* adsorbed Al atom (Al_ad) on free-standing monolayer 1T-SnSe2: dielectric-dependent range-separated hybrid r2SCAN (remark: the defect holds the carrier little better than the perfect sheet does; the same atoms are lower as another defect; such values missed their lab check) charge-state transition level (+1/+2) referenced to the VBM 0.08 eV, charge-state transition level (+1/+2) under the CBM 2.28 eV, absolute (+2/+1) transition level (vacuum level = 0) -6.97 eV
* sphalerite-structure GaN:(Zn,Nb) with 25 at.% Zn and 12.5 at.% Nb relative to all cations, zero stress, one Ga30Zn12Nb6N48 special quasirandom structure (SQS): r2SCAN+rVV10 (remark: not checked against measurements) unit-cell parameter a 4.558 Å
* amorphous indium-gallium oxide (1:1 In:Ga), O atom (bonded to 3 In; 3.35 Å from the defect) at interstitial H (charge +1; as a hydroxyl; nearest metals In at 2.7 Å, In at 2.7 Å, In at 2.9 Å, Ga at 2.9 Å and In at 3.0 Å): DFT (r2SCAN) (remark: not checked against measurements; a learned potential made the glass; without the cell's charged background, about 0.2 eV higher per unit of positive charge; with the core hole its sign may differ) initial-state ΔBE(O 1s) vs. the O mean in the defect-free film -0.19 eV, initial-state O 1s core-level binding energy shift relative to the same atom in the defect-free structure -0.05 eV
* clean (111) surface of copper, surface Cu atom (bonded to 9 Cu, and to Zn of the adsorbate; level with the adsorbate-free surface's top heavy atom; one of 3 alike) beside reacted ZnCl2 (split into ClZn (on Cu) and Cl (on Cu)), θ = 1.14 nm⁻²: RPBE ΔSCF on r2SCAN+rVV10 geometries (remark: its lab check passed, but had no case like this; other products may be lower) Cu 2p3/2 core-level binding energy (CLBE, Fermi-level reference, aligned to one measured peak) 932.77 eV, E_B(Cu 2p3/2) − E_B(substrate Cu 2p3/2) -0.04 eV
* gaseous Nb(OEt)⁺, cation of: ethoxoniobium: ωB97M-V//ωB97X-D3(BJ) spin multiplicity of the lowest electronic state 4
* Si [Fd-3m], interstitial Fe at the 30° Shockley partial, Burgers vector 1/6⟨112⟩, line along ⟨110⟩, glide plane (111), core structure: glide set, with its core atoms paired along the line, one defect per 15.4 Å of line: DFT (r2SCAN) (remark: this method missed its lab check; for the charge and state that HSE06 prefers) E_b to the dislocation (E_b > 0 attractive), E_F − E_VBM = 0.14 eV 0.26 eV, E_b to the dislocation (E_b > 0 attractive), E_F − E_VBM = 0.73 eV 0.27 eV
* β-Si3N4(0001) slab terminated by 6.0 NH2 and 6.0 NH per square nanometer of surface, surface N atom (bonded to 2 H, and to F of the adsorbate; donating an H bond to F, donating an H bond to N; 1.6 Å above the adsorbate-free surface's top heavy atom) beside reacted F2 (split into FH2N (with NH2 from the slab, with no bond to the surface) and F (on Si)), θ = 0.67 nm⁻²: r2SCAN ΔSCF on r2SCAN+rVV10 geometries (remark: its lab check passed, but had no case like this; other products may be lower; less sure, as electrons probably drifted into a level that the hole pulls down) nitrogen 1s ionisation energy referred to the adsorbate-free surface's vacuum level after calibration against a single measured line 405.20 eV, E_B(N 1s) − E_B(substrate N 1s) 4.78 eV, core-hole screening contribution to the N 1s BE shift relative to the substrate signal 1.53 eV
* amorphous multicomponent oxide with In, Ga and Zn cations in a mole ratio of 1:1:4, Zn atom (bonded to 3 O and 1 H; to 4 O without the defect; 1.95 Å from the defect) at an O vacancy holding two H (charge 0; as two H on metals; the missing O was bonded to 1 In and 3 Zn; nearest metals Zn at 1.9 Å, Zn at 2.1 Å, Zn at 2.3 Å, In at 2.6 Å and Zn at 3.1 Å): DFT (r2SCAN) (remark: such values missed their lab check; a learned potential made the glass) ⁶⁷Zn NQCC (C_Q) 37.5 MHz, quadrupolar asymmetry parameter η_Q 0.61
* W(110)–amorphous HfO2–W(110) junction with O added at an areal density of 6.2 nm⁻², model's 4 W atoms bonded to 13 W in the electrode in a stack: PBEsol on r2SCAN geometries (remark: atoms' shifts narrowly missed their lab check; one small model of the interface; the stack has a lower, rebuilt form) initial-state ⟨ΔE_B⟩ of W 4f referenced to the mean line inside the electrode -0.08 eV, lowest W 4f binding energy shift in the initial-state approximation, relative to the average binding energy in the electrode interior -0.11 eV, maximum initial-state contribution to the W 4f binding-energy shift, measured from the mean line inside the electrode -0.03 eV
* amorphous InGaZnO4 (cooled at 270 K/ps), Zn atom (bonded to 4 O; 3.76 Å from the defect) at an O vacancy holding one H (charge -1; as H on metal; the missing O was bonded to 2 In, 1 Ga and 1 Zn; nearest metals Zn at 1.8 Å, In at 1.8 Å, Ga at 1.9 Å, In at 2.7 Å and Ga at 3.3 Å): LAK on r2SCAN geometries (remark: such values missed their lab check; a learned potential made the glass; it may ionize in a larger cell; metals trap two of the electrons, and in HSE06 such forms are almost never as stable as charge +1; includes a lasting rearrangement of the glass) ⁶⁷Zn NQCC (C_Q) 25.6 MHz
* the reaction AlHF* → AlH* + F* on W(110): harmonic transition-state theory on RPBE//rev-vdW-DF2 log10(k_1/s⁻¹), forward step, T = 200 °C -2.3, log10(k_1/s⁻¹), forward step, T = 300 °C 0.2, log10(k_1/s⁻¹), forward step, T = 400 °C 2.0, log10 of the reverse rate coefficient in s⁻¹ per surface site at 300 °C, for unit coverages of the reacting species 11.1
* methyl-terminated amorphous SiO2 with residual OH (2.8 Si-CH3 and 1.4 OH per nm²), a model of SiOCH, bis(cyclopentadienyl)cobalt adsorbed on a full inhibitor layer of acetic acid (bound by AcOH + OH* → C2H3O2* + H2O; 0.7 per nm²), surface cell area 1.45 nm²: rev-vdW-DF2//r2SCAN+rVV10 (remark: not checked against measurements; one patch of a glass that a learned potential made; the slab may have a lower form) ΔE_ads for the molecularly adsorbed state (negative = stable) -0.54 eV
* wurtzite AlN [P63mc], Ge on Al's site next to Si on Al's site, in its lowest form at each charge: hybrid DFT (HSE06) (remark: the pair may not be bound; not checked against measurements) variation in defect formation energy with Fermi level at the top of the valence band, charge state +2, isotropic volume change of -1.5% -43 meV, variation in defect formation energy with Fermi level at the top of the valence band, charge state +2, isotropic volume change of +1.5% 44 meV, ΔE_form (-2% biaxial strain, (001) plane, q = +2, E_F at VBM) -466 meV, ΔE_form (+2% biaxial strain, (001) plane, q = +2, E_F at VBM) 488 meV, formation enthalpy change of the defect in charge state +2 with uniaxial loading along [100] to -1% strain, preferred orientation, Fermi energy at the valence-band edge -93 meV, formation enthalpy change of the defect in charge state +2 with uniaxial loading along [100] to +1% strain, preferred orientation, Fermi energy at the valence-band edge 91 meV
* gas-phase reaction SnH3(SiH3) → SnH2 + SiH4: transition-state theory on r2SCAN-D4//PBE0-D3(BJ) (remark: not checked against measurements) log10 of the high-pressure-limit rate constant in s⁻¹ at 200 °C -1.1, log10 of the high-pressure-limit rate constant in s⁻¹ at 300 °C 1.4, log10 of the high-pressure-limit rate constant in s⁻¹ at 400 °C 3.2
* bare molybdenum(110), reaction [C4H9S]* + MoOF4 → F* + [C4H9S]MoOF3* at a full inhibitor layer of butanethiol (bound by BuSH → C4H9S* + ½ H2; 5.9 per nm²), less one molecule per cell,, in-plane cell area 1.54 nm², pressure of the gas 10 Pa: transition-state theory on optB88-vdW//r2SCAN+rVV10 (remark: not checked against measurements; a structure isn't fully relaxed; from a constrained structure, not a true saddle; its electronic state is in doubt; the top may be a constrained point on the way into the layer; with estimated vibrations) common logarithm of the rate coefficient for the reverse process (per second) at 400 °C 0.7, base-10 logarithm of the reactive sticking coefficient, 400 °C 0.0
* amorphous indium-zinc oxide (2:1 In:Zn), O atom (bonded to 5 In; 3.56 Å from the defect) at interstitial H (charge +1; as a hydroxyl; nearest metals Zn at 2.3 Å, In at 2.6 Å, In at 2.6 Å, Zn at 2.6 Å and In at 2.9 Å): HSE06 on r2SCAN geometries (remark: such values missed their lab check; a learned potential made the glass) ¹⁷O C_Q 3.28 MHz
* anatase TiO2 (112) (bulk I41/amd, free-standing slab, 2 cation layers), clean surface: r2SCAN+rVV10 (remark: not checked against measurements; these methods wrongly put other TiO2 phases below rutile) energy of the parent bulk crystal relative to bulk rutile (P42/mnm) -4.3 meV per cation
* beta-gallium oxide [C2/m], defect pair of the O self-interstitial and the O self-interstitial, charge 0, on the O site with 3 Ga at 1.84 to 1.94 Å, atom: O with 3 Ga at 1.84 to 1.90 Å, 2.5 Å from the defect: DFT (r2SCAN) ground-state q_Bader(O) -1.27 e, Bader charge difference Δq of O (defective minus pristine crystal) 0.03 e
* Sn(NMe2)4 adsorbed on bare Ir(111), intact molecule, surface coverage 0.98 nm^-2: vdW-DF2 (remark: partly dissociated, with a bond stretched by over 18%; at best metastable, as a reacted form is lower in r2SCAN+rVV10) minimum N-Ir distance between adsorbate N and surface Ir 2.18 Å
* SiBCN (amorphous, 8 at% H, model formula Si28B24N54C8H10), reaction Si-N + HF → Si-F + H-N of one molecule with one Si-N bond, at the bond site of the lowest-energy saddle point identified: rev-vdW-DF2 on r2SCAN+rVV10 geometries (remark: barely checked against measurements; the glass is a bond-switching model; this glass's gap and easiest reactions may be those of defects; probably about 0.2 eV too low, to judge by coupled cluster on molecules; the molecule may have easier ways to react; the attacked bond doesn't fully break) reaction barrier measured from the molecule's most stable state beside the bond 0.16 eV
* near-interface oxygen vacancy in a-HfO2/a-InGa3Zn2O8, a-InGa3Zn2O8 side, 5.0 Å from interface 1, local coordination 2 Ga + 1 Zn: hybrid DFT (HSE06) (remark: one site in one model) M_tot (spin) for charge state +1 1 μ_B, minimum Ga-Zn distance across the vacancy (q = +1) 3.16 Å, largest Hirshfeld-projected spin on any one atom, an Ga atom, charge state +1 0.42 μ_B
* amorphous indium-gallium oxide (1:5 In:Ga), O atom (bonded to 1 In and 2 Ga at 1.85 to 2.12 Å), quenched, defect-free, sample ID 1: LAK on r2SCAN geometries (remark: such values missed their lab check; a learned potential made the glass) ¹⁷O C_Q 5.82 MHz
* gaseous InCl2(OSiH3), name: dichloro(siloxo)indium: binary-encounter-Bethe (BEB) theory on Hartree-Fock orbitals with an ωB97M-V threshold (remark: not checked against measurements) total ionisation cross section σ_ion for 12 eV electrons 0.193 Å², total ionisation cross section σ_ion for 15 eV electrons 1.61 Å², total ionisation cross section σ_ion for 20 eV electrons 5.08 Å², total ionisation cross section σ_ion for 30 eV electrons 9.75 Å², total ionisation cross section σ_ion for 50 eV electrons 13.7 Å², total ionisation cross section σ_ion for 70 eV electrons 14.6 Å²
* α-alumina, Ru-on-Al substitution, charge state -1, free-carrier scattering neglected, defect concentration 1 × 10²⁰ cm⁻³: HSE06 (partly with r2SCAN force constants) + T-matrix and Boltzmann transport (remark: the same calculation in r2SCAN missed its lab check on dopants that give free carriers; the defect's scattering is probably a little low) average phonon-defect scattering rate at 2 THz due to force-constant changes only 0.40 ns⁻¹, average phonon-defect scattering rate at 3 THz due to force-constant changes only 2.1 ns⁻¹, average phonon-defect scattering rate at 4 THz due to force-constant changes only 7.2 ns⁻¹, average phonon-defect scattering rate at 6 THz due to force-constant changes only 42 ns⁻¹, average phonon-defect scattering rate at 8 THz due to force-constant changes only 69 ns⁻¹, average phonon-defect scattering rate at 12 THz due to force-constant changes only 120 ns⁻¹